Simulation summary

| Crystal | Case | Method | Remark | Isotropic ⁶⁷Zn hyperfine coupling [MHz] | Principal ⁶⁷Zn hyperfine value (smallest in size) [MHz] | Principal ⁶⁷Zn hyperfine value (middle in size) [MHz] | Principal ⁶⁷Zn hyperfine value (largest in size) [MHz] |
|---|---|---|---|---|---|---|---|
| amorphous In-Ga-Zn oxide (In:Ga:Zn = 1:1:4) | Zn atom (neighbours O at 1.84, 1.98 and 2.02 Å; nearest metal Ga at 2.76 Å; 1.71 Å from the defect) at an O vacancy (charge +1; the missing O was bonded to 1 Ga and 3 Zn; nearest metals Ga at 1.7 Å, Zn at 1.7 Å, Zn at 2.2 Å, Zn at 2.6 Å and Zn at 2.9 Å) | LAK on r2SCAN geometries | not checked against measurements; a learned potential made the glass; the isotropic part lacks core polarization; this form is never the stable one in HSE06 | -3.8 | -8.2 | 12.4 | -15.7 |